When Pr3Si6N11 in P4bm, tetragonal is calculated with DFT (r2SCAN), the electronic dielectric constant is 5.11, the ionic dielectric constant ε_ion is 7.83, the refractive index is 2.26, the birefringence Δn is 0.075, the reflectivity below the band gap is 0.149 and the electronic polarisability is 34.4 Å³ per formula unit.